Within LDA, wurtzite AlN with Mg on 8.33% of the cation sites and Zr on 8.33% of the cation sites ((0001) film at -3% biaxial strain, one quasi-random Al40Mg4Zr4N48 cell) (remark: the same calculation in HSE06 missed its lab check) is found to have a calculated band-gap energy (counting any defect levels) of 2.57 eV.
gaseous ZrOI2⁺ (doublet, cation of: diiodooxozirconium) was studied in ωB97X-D3(BJ), where its Zr–O distance equals 1.689 Å, its distance from the zirconium centre to a ligand iodine atom equals 2.733 Å, its θ(I–Zr–I) equals 72 ° and its bond angle ∠(I–Zr–O) equals 109 °.
The recoil ejection of OH from the surface of amorphous Si2N2O with 1.7 NH2, 3.4 OH and 3.4 NH per nm² (kick along the outward normal to the group OH as a whole, which has 1 O-Si bond to the surface and whose O lies 1.02 Å below the highest atom, 1.18 nm² cell at 0 K, one trajectory after a recoil of 7.624 eV) was studied in r²SCAN molecular dynamics (remark: a learned potential made the glass), where its restoring force on OH at 5.84 fs equals 4.06 eV/Å, its restoring force on OH at 12.97 fs equals 3.69 eV/Å, its restoring force on OH at 20.83 fs equals 2.94 eV/Å, its restoring force on OH at 31.49 fs equals 1.46 eV/Å, its restoring force on OH at 44.96 fs equals 0.74 eV/Å and its restoring force on OH at 62.96 fs equals 0.40 eV/Å.
V_Si in 4H-SiC (4H polytype, charge -1, spin 3/2, on the hexagonal site of Si, about C3v symmetry, nucleus: C with 4 Si at 1.88 to 1.90 Å, 2.96 Å from the atom with the most spin, mean of 3 alike) was studied in r²SCAN on HSE06 geometries, where its ∫(ρ↑ − ρ↓) dV over the atom's Voronoi cell equals 0.029 electrons.
an isolated neutral Si–Xe atom pair (unrestricted formalism, lowest electronic state obtained) was studied in scalar-relativistic LDA (remark: unlike r2SCAN's), where its net number of unpaired electrons at 0.25 Å equals 0.00.
an interstitially incorporated O2 molecule in amorphous InGaZnO4 prepared by melt quenching at 3 K/ps (cavity-adjacent site, triplet η¹-O2 on Zn when q = 0, r(Zn–O) = 2.43 Å, terminal O not metal-coordinated) was studied in r2SCAN (remark: a learned potential made the glass; not checked against measurements, and a related check on crystals missed; one site in one model), where its charge-state transition level (-/2-) under the CBM equals 0.43 eV.
the gas-phase reaction Ru(dmpd)2 + NH3 → Ru(dmpd)(NH2) + Hdmpd (dmpd: 2,4-dimethylpentadienyl) was studied in transition-state theory on ωB97M(2)//PBE0-D3(BJ) (remark: not checked against measurements; the saddle lies below the separated products; the barrier from the reactants' complex may be much higher), where its log10 of the rate per molecule in s⁻¹ at a co-reactant partial pressure of 100 Pa and 200 °C equals -11.3, its log10 of the rate per molecule in s⁻¹ at a co-reactant partial pressure of 100 Pa and 300 °C equals -7.4 and its log10 of the rate per molecule in s⁻¹ at a co-reactant partial pressure of 100 Pa and 400 °C equals -4.8.
the gas-phase reaction GeCl3(NHMe) → GeCl3 + NHMe was studied in a collision-limit estimate on ωB97M-V//PBE0-D3(BJ) (remark: not checked against measurements), where its log10(k∞,max/s⁻¹) at 200 °C equals -16.4, its log10(k∞,max/s⁻¹) at 300 °C equals -10.2 and its log10(k∞,max/s⁻¹) at 400 °C equals -5.9.